| Crystal | System | Functional | Remark | s-orbital spin population in the atom's PAW sphere [electrons] | p-orbital spin population in the atom's PAW sphere [electrons] | d-projected spin population within the atomic PAW sphere [electrons] |
|---|---|---|---|---|---|---|
| low-density a-InGaZnO4 (ρ = 5.53 g/cm³) | In atom (neighbours O at 2.05, 2.09, 2.13, 2.16 and 2.26 Å; nearest metal Ga at 3.25 Å; 4.47 Å from the defect) at an O vacancy (charge +1; the missing O was bonded to 2 In and 1 Ga; nearest metals Ga at 1.9 Å, In at 1.9 Å, In at 2.5 Å, Zn at 3.2 Å and In at 3.5 Å) | LAK on r²SCAN geometries | a learned potential made the glass; this form is never the stable one in HSE06 | 0.002 | 0.003 | 0.001 |